vdW-DF run on Mo2NbSe4Te2 (Cm), 2D sheet, 1L finished: WF = 5.12 eV
PBEsol run on Pb3SnRu2 (Fmm2) finished: ΔE_f = 0.15 eV per atom
HSE06 run on Zr4Ta2Si5 (C2/m) finished: electronic DOS in a window of about ±0.4 eV centered on the Fermi energy = 0.360 states/eV per atom
MACE-MPA-0 (machine-learned potential) run on Pb4Sr2Te3Se3 (C2/m) finished: ΔE_f = -0.94 eV per atom